* GaP in F-43m, intrinsic stacking fault on (111), under 2% tensile biaxial strain in the plane: r2SCAN (remark: not checked against measurements) fault energy per unit area 63.2 mJ/m²
* bare ruthenium(0001), reaction Ru(tmm)(CO)3 → Ru(tmm)(CO)2* + CO* (Ru(tmm)(CO)3 = tricarbonyl(trimethylenemethane)ruthenium) at a full inhibitor layer of butanethiol (bound by BuSH → C4H9S* + ½ H2; 5.7 per nm²), cell footprint 1.57 nm²: r2SCAN+rVV10 (remark: not checked against measurements; the inhibitors move aside, over an unknown barrier; the top may be a constrained point on the way into the layer) TS energy relative to separated reactants 3.82 eV, change in transition-state energy due to the inhibitor (inhibited − uninhibited, most favorable site on each) 7.76 eV